Calculated properties

At the r2SCAN meta-GGA level, Fe₆CoIr (P4/mmm) shows an avg. Im ε_inter for λ from 800 to 2500 nm of 39.
At the r2SCAN meta-GGA level, Ti₃W (P2₁/m) shows an avg. Im ε_inter for λ from 800 to 2500 nm of 44.
At the r2SCAN meta-GGA level, ZrRu2RhB (P4/mmm) shows an avg. Im ε_inter for λ from 800 to 2500 nm of 19.
At the r2SCAN meta-GGA level, Ba₂Mg₄Sn₃Sb (P4̄m2) shows an avg. Im ε_inter for λ from 800 to 2500 nm of 7.3.
At the r2SCAN meta-GGA level, ScNbCo (C2/m) shows an avg. Im ε_inter for λ from 800 to 2500 nm of 41.
According to r2SCAN meta-GGA, Mg5Zn3 (I4/mcm) has an avg. Im ε_inter for λ from 800 to 2500 nm of 83.
At the r2SCAN meta-GGA level, TaAlGe (Fdd2) shows an avg. Im ε_inter for λ from 800 to 2500 nm of 16.
At the r2SCAN meta-GGA level, ZrPt7 (I4/mmm) shows an avg. Im ε_inter for λ from 800 to 2500 nm of 64.
At the r2SCAN meta-GGA level, Sc₃IrC₄ (C2/m) shows an avg. Im ε_inter for λ from 800 to 2500 nm of 17.
According to r2SCAN meta-GGA, ScPd₅Au₆ (Immm) has an avg. Im ε_inter for λ from 800 to 2500 nm of 31.
At the r2SCAN meta-GGA level, CoPt₃ (R3̄m) shows an avg. Im ε_inter for λ from 800 to 2500 nm of 52.
According to r2SCAN meta-GGA, Pd3AuSn (C2/c) has an avg. Im ε_inter for λ from 800 to 2500 nm of 23.